Calculated properties

Compound & System & Method & Remark & Internuclear separation at closest approach for E = 1 eV [angstrom] & Internuclear separation at closest approach for E = 3 eV [angstrom] & Internuclear separation at closest approach for E = 10 eV [angstrom] & Internuclear separation at closest approach for E = 30 eV [angstrom] & Internuclear separation at closest approach for E = 100 eV [angstrom] & Internuclear separation at closest approach for E = 300 eV [angstrom] \\
\hline
an isolated pair of neutral Si and Au atoms & lowest electronic state found, head-on collision, by centre-of-mass energy & scalar-relativistic Hartree-Fock & not checked against measurements & 1.853 & 1.746 & 1.543 & 1.315 & 1.053 & 0.820 \\